Simulation summary

| Formula | Space group | System | Functional | Remark | Result |
|---|---|---|---|---|---|
| titanite-type CaGe₂O₅ | C2/c | - | HSE06 | - | theoretical band gap E_g 4.6 eV |
| CsZn₄BiAs₂ | P4/mmm | external pressure of 1.5 GPa | r²SCAN | without LO-TO splitting | highest-frequency Γ mode without LO–TO splitting 220 cm-1 |
| Hg₂STe | P3m1 | keeping the Cd₂STe lattice | WC | - | theoretical band gap E_g 0.0 eV |
| IrPdCuAl | F-43m | uniaxially strained by +1% along [110] | r²SCAN | without LO-TO splitting | highest-frequency Γ mode without LO–TO splitting 300 cm-1 |